Simulation summary

rev-vdW-DF2//r2SCAN+rVV10 gives an inhibitor layer of 1-hexyne (bound by BuCCH + H* → C6H11*) on amorphous SiO2 with 4.1 OH per nm² (1.45 nm² cell) (remark: r2SCAN+rVV10 missed its lab check on layers' densities and losses; one patch of a glass that a learned potential made; the slab has a lower form; this layer may not form) a saturation coverage (until sites run out or further molecules gain over 0.7 eV less than the first) of 3.4 molecules per nm².
optB88-vdW//r2SCAN+rVV10 gives an inhibitor layer of hexanethiol (bound by HexSH → C6H13S* + H*, opening a bond of the surface) on a-Si3N4 surface bearing 4.3 NH2 groups and 4.3 NH groups per nm² (1.16 nm² surface unit cell) (remark: r2SCAN+rVV10 missed its lab check on layers' densities and losses; one patch of a glass that a learned potential made; sensitive to the site; the slab has a lower form; this layer may not form) a saturation coverage (until sites run out or further molecules gain over 1.0 eV less than the first) of 2.6 molecules per nm².
r2SCAN+rVV10 gives an inhibitor layer of hexanethiol (bound by HexSH + OH* → C6H13S* + H2O) on OH-terminated amorphous Al2O3 (7.2 OH nm⁻²) (1.11 nm² surface unit cell) (remark: this method missed its lab check on layers' densities and losses; one patch of a glass that a learned potential made; the slab has a lower form) a saturation coverage (until sites run out or further molecules gain over 0.5 eV less than the first) of 4.5 molecules per nm².
r2SCAN+rVV10 gives an inhibitor layer of butyl(dimethylamino)dimethylsilane (bound by SiMe2(nBu)(NMe2) → SiC8H20N* + ½ H2) on clean Ru(0001) (1.57 nm² surface unit cell) (remark: this method missed its lab check on layers' densities and losses) a saturation coverage (until sites run out or further molecules gain over 1.4 eV less than the first) of 1.9 molecules per nm².
rev-vdW-DF2//r2SCAN+rVV10 predicts that an inhibitor layer of octylphosphonic acid (bound by OctPO3H2 → PC8H18O3* + ½ H2) on clean Cu(111) (1.48 nm² surface unit cell) (remark: r2SCAN+rVV10 missed its lab check on layers' densities and losses) has a saturation coverage (until sites run out or further molecules gain over 1.4 eV less than the first) of 5.4 molecules per nm².
r2SCAN+rVV10 gives an inhibitor layer of hexafluoroacetylacetone (enol) (bound by Hhfac + OH* → C5HO2F6* + H2O) on amorphous HfO2 with 6.7 OH per nm² (1.19 nm² cell) (remark: this method missed its lab check on layers' densities and losses; one patch of a glass that a learned potential made) a saturation coverage (until sites run out or further molecules gain over 0.6 eV less than the first) of 2.5 molecules per nm².
r2SCAN+rVV10 predicts that an inhibitor layer of aniline (bound by aniline → C6H6N* + H*) on bare RuO2(110) slab (1.18 nm² surface unit cell) (remark: this method missed its lab check on layers' densities and losses; another form of the layer is likelier) has a saturation coverage (until sites run out or further molecules gain over 0.6 eV less than the first) of 1.7 molecules per nm².
rev-vdW-DF2//r2SCAN+rVV10 predicts that an inhibitor layer of trimethoxy(propyl)silane (bound by Si(nPr)(OMe)3 → SiC5H13O2* + CH3O*) on bare TiN(100) slab (1.78 nm² surface unit cell) (remark: r2SCAN+rVV10 missed its lab check on layers' densities and losses; its electronic state is in doubt) has a saturation coverage (until sites run out or further molecules gain over 0.5 eV less than the first) of 1.7 molecules per nm².
rev-vdW-DF2//r2SCAN+rVV10 predicts that an inhibitor layer of CF3COOH (bound by CF3COOH → C2OF3* + O* + ½ H2) on bare Mo(110) (1.54 nm² cell) (remark: r2SCAN+rVV10 missed its lab check on layers' densities and losses; the first product reacted further) has a saturation coverage (until sites run out or further molecules gain over 2.0 eV less than the first) of 3.9 molecules per nm².
ωB97M-V//r2SCAN+rVV10 predicts that an inhibitor layer of acetic acid (bound by AcOH + OH* → C2H3O2* + H2O) on OH-terminated amorphous Ta2O5 (4.7 OH nm⁻²) (1.27 nm² surface unit cell) (remark: r2SCAN+rVV10 missed its lab check on layers' densities and losses; one patch of a glass that a learned potential made; the slab has a lower form) has a saturation coverage (until sites run out or further molecules gain over 0.9 eV less than the first) of 3.9 molecules per nm².
RPBE//r2SCAN+rVV10 predicts that an inhibitor layer of butanethiol (bound by BuSH → C4H9S* + H*) on clean C54-TiSi2(001) (1.57 nm² surface unit cell) (remark: r2SCAN+rVV10 missed its lab check on layers' densities and losses; the slab has a lower form) has a saturation coverage (until sites run out or further molecules gain over 1.4 eV less than the first) of 5.1 molecules per nm².
HSE06-D3(BJ)//r2SCAN+rVV10 gives an inhibitor layer of acetic acid (bound by AcOH + OH* → C2H3O2* + H2O) on hydroxylated m-ZrO2(-111) surface (4.5 bridging OH/nm²) (1.33 nm² surface unit cell) (remark: r2SCAN+rVV10 missed its lab check on layers' densities and losses) a saturation coverage (until sites run out or further molecules gain over 1.0 eV less than the first) of 4.5 molecules per nm².
r2SCAN+rVV10 gives an inhibitor layer of butanethiol (bound by BuSH + OH* → C4H9S* + H2O) on amorphous TiO2 with 4.1 OH per nm² (1.46 nm² cell) (remark: this method missed its lab check on layers' densities and losses; one patch of a glass that a learned potential made; the full layer is unfavourable at 200 °C and 100 Pa) a saturation coverage (until sites run out or further molecules gain over 0.6 eV less than the first) of 2.7 molecules per nm².
r2SCAN+rVV10 predicts that an inhibitor layer of CF3C2H4SH (bound by CF3C2H4SH → C3H4SF3* + ½ H2) on clean W(110) (1.48 nm² surface unit cell) (remark: this method missed its lab check on layers' densities and losses; its electronic state is in doubt) has a saturation coverage (until sites run out or further molecules gain over 2.0 eV less than the first) of 6.1 molecules per nm².
HSE06-D3(BJ)//r2SCAN+rVV10 predicts that an inhibitor layer of bis(dimethylamino)dimethylsilane (bound by SiMe2(NMe2)2 + H* → SiC4H12N* + C2H7N) on OH-covered Cu2O(100) (5.6 bridging OH per nm²), a model for native Cu oxide (1.43 nm² surface unit cell) (remark: r2SCAN+rVV10 missed its lab check on layers' densities and losses) has a saturation coverage (until sites run out or further molecules gain over 0.5 eV less than the first) of 1.4 molecules per nm².
r2SCAN+rVV10 gives an inhibitor layer of trimethoxy(propyl)silane (bound by Si(nPr)(OMe)3 + H* → SiC5H13O2* + CH4O) on native oxide of tungsten, modeled as amorphous WO3 with 4.1 OH per nm² (1.46 nm² surface unit cell) (remark: this method missed its lab check on layers' densities and losses; one patch of a glass that a learned potential made) a saturation coverage (until sites run out or further molecules gain over 1.0 eV less than the first) of 2.0 molecules per nm².
optB88-vdW//r2SCAN+rVV10 predicts that an inhibitor layer of butanethiol (bound by BuSH → C4H9S* + H*) on bare CoSi2(111) slab with a Si-Co-Si top trilayer (1.10 nm² surface unit cell) (remark: r2SCAN+rVV10 missed its lab check on layers' densities and losses) has a saturation coverage (until sites run out or further molecules gain over 1.1 eV less than the first) of 4.6 molecules per nm².
optB88-vdW//r2SCAN+rVV10 gives an inhibitor layer of ethanol (bound by EtOH + OH* → C2H5O* + H2O) on amorphous MoO3 slab with a surface OH density of 4.1 per nm², modeling the native oxide on molybdenum (1.46 nm² surface unit cell) (remark: r2SCAN+rVV10 missed its lab check on layers' densities and losses; one patch of a glass that a learned potential made) a saturation coverage (until sites run out or further molecules gain over 0.6 eV less than the first) of 3.4 molecules per nm².